Simulation summary

Q: What does PBEsol give for a (11-20) film of NiAs (about 7 Å thick, with Fe for the outermost Ni)?
A: The DOS within ~0.2 eV of EF is 0.755 states/eV per atom, the spin polarization around the Fermi energy is -23.05 % and the largest local spin magnetic moment μ_spin is 1.517 μB.

Q: What does PBEsol give for TaNbN₂ in P-6m2?
A: The DOS within ~0.2 eV of EF is 0.190 states/eV per atom and the average Fermi velocity is 4.610 10⁵ m/s.